Simulation summary

tetragonal Ir$_6$NiFe (P4/mmm)
functional: r2SCAN
remark: metallic, and in good metals electrons carry most of the heat
ratio of bulk modulus to shear modulus: 1.91
longitudinal sound velocity: 5.22 km s⁻¹
sound velocity v$_T$ (shear mode): 2.90 km s⁻¹
Debye-averaged speed of sound: 3.23 km s⁻¹
Debye temperature θ$_D$: 402 K
κ$_{ph}$,min: 1.1 W/m·K

tetragonal Al$_3$RhNi$_2$ (P4/mmm)
functional: r2SCAN
volume per atom: 12.3 Å^3/atom